Formula; Symmetry; Case; Method; Remark; Result
CdGa5Al5O16; Cm; V_O^{0} (site 1 of 12), 27-atom cell, chemical potentials of the pure elements; MACE-MPA-0 (machine-learned potential); -; formation energy 4.4 eV
Rb2SeCl6; Fm-3m; W_Se, 1/4 substitution; N12; doubtful: it includes the strain energy of another functional's geometry; substitutional energy -1.8 eV
MoIr6Rh; P-6m2; neutral Rh-on-Ir antisite (site 1 of 2), 24-atom cell; optB88-vdW; -; N(E) within ~0.4 eV of EF 1.016 states/eV per atom
MoCo3SiGe3; P1; -; r2SCAN; -; "mass per unit volume 8.385 g/cm3; average nearest-neighbor distance ⟨dNN⟩ 2.352 Å; lattice parameter a 4.668 Å; b-axis lattice constant 4.687 Å; lattice constant c 4.696 Å; average distance from Si to its 13 nearest neighbors 2.680 Å"
NbRh2Zn(100) slab; I4/mmm; 4.0 Å slab; optB88-vdW; doubtful: it includes the strain energy of another functional's geometry; specific surface energy 2.2 J m-2
Lu2NbVO8; I-4m2; -; DD-RSH-CAM; -; "lowest photon energy hν with α ≥ 10 μm⁻¹ 6.906 eV; reflectance at 589 nm 9.904 %; RI at 589 nm 1.919; absorption index k at 589 nm 0.000; RI at 193 nm 2.367; absorption index k at 193 nm 0.001"
InFeTa2O8; Cm; -; r2SCAN; -; "mass per unit volume 6.723 g/cm3; average nearest-neighbor distance ⟨dNN⟩ 1.929 Å; lattice parameter a 12.94 Å; b-axis lattice constant 3.872 Å; lattice constant c 6.820 Å; interaxial angle β in the conventional cell 107.3 deg"
Mg3Zn2Sn; P4/mmm; (110) surface, 7.0 Å film; PBEsol; -; electron work function 4.0 eV
silicon monotelluride (SiTe); P-3m1; sheet, 1L nanosheet; rVV10; -; cleavage energy 0.4 J m-2
Ti3Ir2NiIn2Al; Amm2; (010) surface, 12.6 Å film; r2SCAN-L; -; N(E) within ~0.2 eV of EF 0.738 states/eV per atom
Sn2SeSO10; C2; -; HSE06; -; excess enthalpy over a mechanical mixture of C2/c SnSO5 and C2/c SnSeO5 5.810 meV/atom
Cd3ZnTe4; Pmc21; (010) surface, 15.6 Å film; HSE06; -; theoretical band gap 2.0 eV